[scalar-relativistic r²SCAN] single gas-phase pair of neutral Al and Os atoms, in the lowest electronic state located: ΔE from the lowest to the next-lowest electronic configuration found at R = 1.3 Å = 0.12 eV, ΔE from the lowest to the next-lowest electronic configuration found at R = 1.4 Å = 0.04 eV, ΔE from the lowest to the next-lowest electronic configuration found at R = 1.5 Å = 0.05 eV, ΔE from the lowest to the next-lowest electronic configuration found at R = 1.6 Å = 0.03 eV, ΔE from the lowest to the next-lowest electronic configuration found at R = 1.8 Å = 0.23 eV, ΔE from the lowest to the next-lowest electronic configuration found at R = 2 Å = 0.28 eV
[scalar-relativistic r²SCAN] single gas-phase pair of neutral Rb and Cd atoms, in the lowest electronic state located: ΔE from the lowest to the next-lowest electronic configuration found at R = 3.25 Å = 0.56 eV, ΔE from the lowest to the next-lowest electronic configuration found at R = 3.5 Å = 0.71 eV
[scalar-relativistic r²SCAN] an isolated pair of neutral C and Cs atoms, lowest electronic state found: ΔE from the lowest to the next-lowest electronic configuration found at R = 0.9 Å = 0.66 eV, ΔE from the lowest to the next-lowest electronic configuration found at R = 1 Å = 0.39 eV, ΔE from the lowest to the next-lowest electronic configuration found at R = 1.1 Å = 0.88 eV, ΔE from the lowest to the next-lowest electronic configuration found at R = 1.8 Å = 0.56 eV, ΔE from the lowest to the next-lowest electronic configuration found at R = 2 Å = 0.25 eV
[scalar-relativistic r²SCAN] single gas-phase pair of neutral Ne and Co atoms, in the lowest electronic state located: ΔE from the lowest to the next-lowest electronic configuration found at R = 2.2 Å = 0.08 eV, ΔE from the lowest to the next-lowest electronic configuration found at R = 2.4 Å = 0.06 eV, ΔE from the lowest to the next-lowest electronic configuration found at R = 2.6 Å = 0.06 eV
[scalar-relativistic r²SCAN] an isolated pair of neutral Cr and Sb atoms, lowest electronic state found: ΔE from the lowest to the next-lowest electronic configuration found at R = 1.8 Å = 0.79 eV, ΔE from the lowest to the next-lowest electronic configuration found at R = 2.2 Å = 0.86 eV, ΔE from the lowest to the next-lowest electronic configuration found at R = 2.4 Å = 0.66 eV
[scalar-relativistic r²SCAN] single gas-phase pair of neutral Na and Y atoms, in the lowest electronic state located: ΔE from the lowest to the next-lowest electronic configuration found at R = 0.6 Å = 0.31 eV, ΔE from the lowest to the next-lowest electronic configuration found at R = 0.7 Å = 0.33 eV, ΔE from the lowest to the next-lowest electronic configuration found at R = 0.8 Å = 0.38 eV, ΔE from the lowest to the next-lowest electronic configuration found at R = 0.9 Å = 0.64 eV, ΔE from the lowest to the next-lowest electronic configuration found at R = 1 Å = 0.68 eV, ΔE from the lowest to the next-lowest electronic configuration found at R = 1.1 Å = 0.68 eV
[scalar-relativistic r²SCAN] single gas-phase pair of neutral He and Re atoms, in the lowest electronic state located: ΔE from the lowest to the next-lowest electronic configuration found at R = 0.4 Å = 0.16 eV, ΔE from the lowest to the next-lowest electronic configuration found at R = 0.45 Å = 0.09 eV, ΔE from the lowest to the next-lowest electronic configuration found at R = 0.5 Å = 0.10 eV, ΔE from the lowest to the next-lowest electronic configuration found at R = 0.6 Å = 0.44 eV, ΔE from the lowest to the next-lowest electronic configuration found at R = 0.7 Å = 0.47 eV, ΔE from the lowest to the next-lowest electronic configuration found at R = 0.8 Å = 0.32 eV
[scalar-relativistic r²SCAN] single gas-phase pair of neutral Nb and Sb atoms, in the lowest electronic state located: ΔE from the lowest to the next-lowest electronic configuration found at R = 0.35 Å = 0.79 eV, ΔE from the lowest to the next-lowest electronic configuration found at R = 0.4 Å = 0.01 eV, ΔE from the lowest to the next-lowest electronic configuration found at R = 0.45 Å = 0.02 eV, ΔE from the lowest to the next-lowest electronic configuration found at R = 0.5 Å = 0.17 eV, ΔE from the lowest to the next-lowest electronic configuration found at R = 1.2 Å = 0.24 eV, ΔE from the lowest to the next-lowest electronic configuration found at R = 1.3 Å = 0.18 eV
[scalar-relativistic r²SCAN] an isolated pair of neutral Fe and Ge atoms, lowest electronic state found: ΔE from the lowest to the next-lowest electronic configuration found at R = 1.3 Å = 0.62 eV, ΔE from the lowest to the next-lowest electronic configuration found at R = 1.4 Å = 0.68 eV, ΔE from the lowest to the next-lowest electronic configuration found at R = 1.5 Å = 0.57 eV, ΔE from the lowest to the next-lowest electronic configuration found at R = 1.6 Å = 0.45 eV, ΔE from the lowest to the next-lowest electronic configuration found at R = 1.8 Å = 0.11 eV, ΔE from the lowest to the next-lowest electronic configuration found at R = 2 Å = 0.11 eV
[scalar-relativistic r²SCAN] isolated neutral Hf–Hf diatomic system, in the lowest electronic state located: ΔE from the lowest to the next-lowest electronic configuration found at R = 2 Å = 0.05 eV, ΔE from the lowest to the next-lowest electronic configuration found at R = 2.2 Å = 0.36 eV
[scalar-relativistic r²SCAN] an isolated pair of neutral Si and Ir atoms, lowest electronic state found: ΔE from the lowest to the next-lowest electronic configuration found at R = 0.25 Å = 0.34 eV, ΔE from the lowest to the next-lowest electronic configuration found at R = 0.4 Å = 0.95 eV, ΔE from the lowest to the next-lowest electronic configuration found at R = 0.45 Å = 0.82 eV, ΔE from the lowest to the next-lowest electronic configuration found at R = 0.5 Å = 0.14 eV, ΔE from the lowest to the next-lowest electronic configuration found at R = 0.9 Å = 0.21 eV, ΔE from the lowest to the next-lowest electronic configuration found at R = 1 Å = 0.05 eV
[scalar-relativistic r²SCAN] single gas-phase pair of neutral Be and Ni atoms, in the lowest electronic state located: ΔE from the lowest to the next-lowest electronic configuration found at R = 1.5 Å = 0.88 eV, ΔE from the lowest to the next-lowest electronic configuration found at R = 1.6 Å = 0.49 eV
[scalar-relativistic r²SCAN] single gas-phase pair of neutral Be and Si atoms, in the lowest electronic state located: ΔE from the lowest to the next-lowest electronic configuration found at R = 0.25 Å = 0.80 eV, ΔE from the lowest to the next-lowest electronic configuration found at R = 0.5 Å = 0.47 eV, ΔE from the lowest to the next-lowest electronic configuration found at R = 0.6 Å = 0.41 eV, ΔE from the lowest to the next-lowest electronic configuration found at R = 0.7 Å = 0.89 eV, ΔE from the lowest to the next-lowest electronic configuration found at R = 0.9 Å = 0.93 eV, ΔE from the lowest to the next-lowest electronic configuration found at R = 1 Å = 0.62 eV
[scalar-relativistic r²SCAN] an isolated pair of neutral O and Ir atoms, lowest electronic state found: ΔE from the lowest to the next-lowest electronic configuration found at R = 0.3 Å = 0.83 eV, ΔE from the lowest to the next-lowest electronic configuration found at R = 0.35 Å = 0.54 eV, ΔE from the lowest to the next-lowest electronic configuration found at R = 0.4 Å = 0.92 eV, ΔE from the lowest to the next-lowest electronic configuration found at R = 0.6 Å = 0.21 eV, ΔE from the lowest to the next-lowest electronic configuration found at R = 0.7 Å = 0.95 eV, ΔE from the lowest to the next-lowest electronic configuration found at R = 1.4 Å = 0.73 eV
[scalar-relativistic r²SCAN] single gas-phase pair of neutral Cl and Hf atoms, in the lowest electronic state located: ΔE from the lowest to the next-lowest electronic configuration found at R = 1.4 Å = 0.71 eV, ΔE from the lowest to the next-lowest electronic configuration found at R = 1.5 Å = 0.82 eV, ΔE from the lowest to the next-lowest electronic configuration found at R = 1.6 Å = 0.70 eV, ΔE from the lowest to the next-lowest electronic configuration found at R = 1.8 Å = 0.54 eV, ΔE from the lowest to the next-lowest electronic configuration found at R = 2 Å = 0.41 eV
[scalar-relativistic r²SCAN] isolated neutral P–P diatomic system, in the lowest electronic state located: ΔE from the lowest to the next-lowest electronic configuration found at R = 0.4 Å = 0.01 eV, ΔE from the lowest to the next-lowest electronic configuration found at R = 0.45 Å = 0.29 eV, ΔE from the lowest to the next-lowest electronic configuration found at R = 0.5 Å = 0.76 eV, ΔE from the lowest to the next-lowest electronic configuration found at R = 0.6 Å = 0.32 eV
[scalar-relativistic r²SCAN] an isolated pair of neutral Kr and Nb atoms, lowest electronic state found: ΔE from the lowest to the next-lowest electronic configuration found at R = 1 Å = 0.13 eV, ΔE from the lowest to the next-lowest electronic configuration found at R = 1.1 Å = 0.53 eV, ΔE from the lowest to the next-lowest electronic configuration found at R = 1.2 Å = 0.46 eV, ΔE from the lowest to the next-lowest electronic configuration found at R = 1.3 Å = 0.18 eV, ΔE from the lowest to the next-lowest electronic configuration found at R = 1.4 Å = 0.18 eV, ΔE from the lowest to the next-lowest electronic configuration found at R = 1.5 Å = 0.02 eV
[scalar-relativistic r²SCAN] single gas-phase pair of neutral Kr and Lu atoms, in the lowest electronic state located: ΔE from the lowest to the next-lowest electronic configuration found at R = 0.4 Å = 0.90 eV, ΔE from the lowest to the next-lowest electronic configuration found at R = 0.45 Å = 0.31 eV, ΔE from the lowest to the next-lowest electronic configuration found at R = 0.5 Å = 0.15 eV, ΔE from the lowest to the next-lowest electronic configuration found at R = 0.9 Å = 0.65 eV, ΔE from the lowest to the next-lowest electronic configuration found at R = 1 Å = 0.56 eV, ΔE from the lowest to the next-lowest electronic configuration found at R = 1.1 Å = 0.13 eV
[scalar-relativistic r²SCAN] single gas-phase pair of neutral Tc and Pd atoms, in the lowest electronic state located: ΔE from the lowest to the next-lowest electronic configuration found at R = 0.3 Å = 0.16 eV, ΔE from the lowest to the next-lowest electronic configuration found at R = 0.35 Å = 0.06 eV, ΔE from the lowest to the next-lowest electronic configuration found at R = 0.4 Å = 0.48 eV, ΔE from the lowest to the next-lowest electronic configuration found at R = 0.45 Å = 0.03 eV, ΔE from the lowest to the next-lowest electronic configuration found at R = 0.5 Å = 0.60 eV, ΔE from the lowest to the next-lowest electronic configuration found at R = 0.6 Å = 0.07 eV
[scalar-relativistic r²SCAN] single gas-phase pair of neutral Mn and Cu atoms, in the lowest electronic state located: ΔE from the lowest to the next-lowest electronic configuration found at R = 0.25 Å = 0.69 eV, ΔE from the lowest to the next-lowest electronic configuration found at R = 0.3 Å = 0.23 eV, ΔE from the lowest to the next-lowest electronic configuration found at R = 0.45 Å = 0.51 eV, ΔE from the lowest to the next-lowest electronic configuration found at R = 0.5 Å = 0.17 eV, ΔE from the lowest to the next-lowest electronic configuration found at R = 0.6 Å = 0.08 eV, ΔE from the lowest to the next-lowest electronic configuration found at R = 0.8 Å = 0.83 eV
[scalar-relativistic r²SCAN] an isolated pair of neutral Se and Rh atoms, lowest electronic state found: ΔE from the lowest to the next-lowest electronic configuration found at R = 0.3 Å = 0.77 eV, ΔE from the lowest to the next-lowest electronic configuration found at R = 0.5 Å = 0.43 eV, ΔE from the lowest to the next-lowest electronic configuration found at R = 0.8 Å = 0.38 eV, ΔE from the lowest to the next-lowest electronic configuration found at R = 0.9 Å = 0.49 eV, ΔE from the lowest to the next-lowest electronic configuration found at R = 1 Å = 0.22 eV, ΔE from the lowest to the next-lowest electronic configuration found at R = 1.1 Å = 0.98 eV
[scalar-relativistic r²SCAN] single gas-phase pair of neutral Sr and Ru atoms, in the lowest electronic state located: ΔE from the lowest to the next-lowest electronic configuration found at R = 0.35 Å = 0.89 eV, ΔE from the lowest to the next-lowest electronic configuration found at R = 0.45 Å = 0.89 eV, ΔE from the lowest to the next-lowest electronic configuration found at R = 0.6 Å = 0.68 eV, ΔE from the lowest to the next-lowest electronic configuration found at R = 1.8 Å = 0.27 eV, ΔE from the lowest to the next-lowest electronic configuration found at R = 2 Å = 0.63 eV, ΔE from the lowest to the next-lowest electronic configuration found at R = 2.2 Å = 0.40 eV
[scalar-relativistic r²SCAN] single gas-phase pair of neutral He and Bi atoms, in the lowest electronic state located: ΔE from the lowest to the next-lowest electronic configuration found at R = 2.2 Å = 0.82 eV
[scalar-relativistic r²SCAN] single gas-phase pair of neutral Mg and Mn atoms, in the lowest electronic state located: ΔE from the lowest to the next-lowest electronic configuration found at R = 0.15 Å = 0.19 eV, ΔE from the lowest to the next-lowest electronic configuration found at R = 0.2 Å = 0.98 eV, ΔE from the lowest to the next-lowest electronic configuration found at R = 0.3 Å = 0.89 eV, ΔE from the lowest to the next-lowest electronic configuration found at R = 0.35 Å = 0.64 eV, ΔE from the lowest to the next-lowest electronic configuration found at R = 0.6 Å = 0.98 eV, ΔE from the lowest to the next-lowest electronic configuration found at R = 0.8 Å = 0.79 eV